Simulation summary

Within DFT (PBEsol), a neutral C vacancy (next to 1 Ge and 3 Si) in Ge$_{3}$Si$_{2}$C (Cm, no. 8) (vs. pure elements, 36 atoms/cell) is found to have a formation enthalpy of -0.79 eV.
Within PET-OMAD-S (machine-learned potential), a neutral C vacancy (site 2 of 2) in TaC (P6$_{3}$mc, no. 186) (supercell of 32 atoms, under tantalum-rich conditions) is found to have a formation enthalpy of 1.09 eV.
Within AM05, a neutral Si-on-V antisite in A15 V3Si (Pm-3n) (32-atom cell, Si-rich) (remark: doubtful: it includes the strain energy of another functional's geometry) is found to have a formation enthalpy of -1.01 eV.
A neutral O vacancy (site 4 of 6) in ordered Hf$_{0.5}$Zr$_{0.5}$NbO$_{4}$ (Pmm2, no. 25) (vs. pure elements, 24 atoms/cell) was studied in DFT (PBE) (remark: doubtful: it includes the strain energy of another functional's geometry), where its formation enthalpy equals 4.24 eV.
Within rVV10, a neutral Bi antisite on the Ge site in GeBi$_{2}$Te$_{4}$ (R$\bar{3}$m, no. 166) (vs. pure elements, 28 atoms/cell) is found to have a formation enthalpy of 0.28 eV.
A neutral N vacancy (site 8 of 12) in Al$_{6}$GaYIn$_{4}$N$_{12}$ (P1, no. 1) (vs. pure elements, 24 atoms/cell) was studied in PET-OMat-S (machine-learned potential), where its formation enthalpy equals 3.86 eV.
Within PET-MAD-S 1.6 (machine-learned potential), the neutral Se self-interstitial in ordered RbLiSe$_{0.5}$S$_{0.5}$ (P2$_{1}$/m, no. 11) (vs. pure elements, 24 atoms/cell) is found to have a formation enthalpy of 0.96 eV.
Within DFT (PBEsol), a neutral C antisite on the Si site (3-fold site) in Si$_{2}$CGe (P3m1, no. 156) (vs. pure elements, 36 atoms/cell) (remark: doubtful) is found to have a formation enthalpy of 3.93 eV.